r2SCAN meta-GGA run on PdNb₂ [Fmmm] finished: net spin moment = 0.0 μB per atom
r2SCAN meta-GGA run on Cu₂BaTe₂ [Pnma] finished: crystal density = 6.67 g/cm3, formation energy with respect to competing phases = 28 meV atom⁻¹, cohesion energy = 3.74 eV per atom